At the B3LYP-D4/C-PCM with 12 explicit outer waters level, [Cd(NO3)(OH)(H2O)4](aq) (octahedral, singlet, ligand bound by 1 O; ligand, in any protonation state: nitrate) (remark: a species may have a lower form) shows a mean bond length from Cd to the ligand's O of 2.555 Å, a mean bond length from Cd to hydroxide of 2.173 Å, a mean bond length from Cd to water of 2.376 Å, a number of hydrogen bonds donated to the outer waters of 8 and a number of hydrogen bonds accepted from the outer waters of 7.